First-principles data

With r2SCAN+rVV10, we obtain for CsTlI3 [R-3] an electron effective mass of 0.26 electron masses. With r2SCAN+D4, we obtain for GeSbTe3 [R-3] an electron effective mass of 0.13 electron masses. Calculations on Pb3SnSe3I2 [P3m1] with r2SCAN+rVV10 yield an electron effective mass of 0.36 electron masses. Calculations on Li6AgBiO6 [R-3m] with r2SCAN yield an electron effective mass of 0.39 electron masses. With r2SCAN+rVV10, we obtain for BaCaTe2 [R-3m] an electron effective mass of 0.38 electron masses. With r2SCAN+rVV10, we obtain for NaSeH [R3m] an electron effective mass of 0.29 electron masses. Calculations on NbO2I [Ama2] with r2SCAN yield an electron effective mass of 0.71 electron masses. With r2SCAN, we obtain for Sn2GeS4 [Cc] an electron effective mass of 1.68 electron masses. Calculations on Ca3PbS4 [Pmmm] with r2SCAN yield an electron effective mass of 0.52 electron masses. Calculations on NaTi2N3 [I4/mmm] with r2SCAN yield an electron effective mass of 0.37 electron masses. Calculations on LaBiS2I2 [Pmm2] with r2SCAN+D4 yield an electron effective mass of 0.30 electron masses. Calculations on GaSi3P [Pmn2_1] with r2SCAN yield an electron effective mass of 0.34 electron masses. Calculations on CaZrN2 [R-3m] with r2SCAN yield an electron effective mass of 0.32 electron masses. Calculations on Ga2GeTe [I-42d] with r2SCAN+rVV10 yield an electron effective mass of 0.06 electron masses. Calculations on LiMg2Ta3O10 [Amm2] with r2SCAN yield an electron effective mass of 1.40 electron masses. With r2SCAN+rVV10, we obtain for OsGaAl [P4/nmm] an electron effective mass of 0.55 electron masses. With r2SCAN, we obtain for BaPoO3 [R3c] an electron effective mass of 0.76 electron masses. With r2SCAN, we obtain for CuScS2 [P3m1] an electron effective mass of 0.90 electron masses. Calculations on ZnSiAs2 [Pna2_1] with r2SCAN yield an electron effective mass of 0.35 electron masses. With r2SCAN+rVV10, we obtain for Ca5Sb2O2 [P4/mmm] an electron effective mass of 0.27 electron masses. With r2SCAN+rVV10, we obtain for Si2HI [P3m1] an electron effective mass of 0.33 electron masses. Calculations on BaSrTiO4 [I4mm] with r2SCAN yield an electron effective mass of 0.71 electron masses. With r2SCAN, we obtain for CsAu [Fm-3m] an electron effective mass of 0.39 electron masses. Calculations on Li5ReO6 [P3_112] with r2SCAN yield an electron effective mass of 2.69 electron masses.